{"formula": "orthorhombic Hf2WSi2Ge", "sg": "Cmmm, #65", "xc": "r²SCAN", "E_form [eV per atom]": -0.23}